Computed values

[r²SCAN] gamma-TiH (No. 131), under biaxial strain of +1.2% in the (001) plane: lowest optical phonon frequency at Γ (imaginary shown as negative) = 203.7 cm-1
[PBE] NbS2, nanosheet, biaxial strain ε_∥ = +3%: lowest optical phonon frequency at Γ (imaginary shown as negative) = 184.2 cm-1
[LDA] GaSe (No. 12) (remark: doubtful: it relaxed to a cell whose proportions differ from the given one's by over 8%): lowest optical phonon frequency at Γ (imaginary shown as negative) = 94.73 cm-1
[GFN1-xTB (tight binding)] ordered Ga0.8In0.2As (No. 160): lowest optical phonon frequency at Γ (imaginary shown as negative) = 22.87 cm-1
[SevenNet-0 (machine-learned potential)] CoPt2NiV4 (Pm): lowest optical phonon frequency at Γ (imaginary shown as negative) = 76.76 cm-1
[PBE] 2H-SiC, under biaxial strain of -1.5% in the (0001) plane: lowest optical phonon frequency at Γ (imaginary shown as negative) = 254.8 cm-1
[PET-OMat-S+D3(BJ) (machine-learned potential)] BaSrTiSnO6 (Pmmm), at 2.5 GPa: lowest optical phonon frequency at Γ (imaginary shown as negative) = -221.7 cm-1
[PBEsol] AgCu2Sn (No. 216): lowest optical phonon frequency at Γ (imaginary shown as negative) = 105.1 cm-1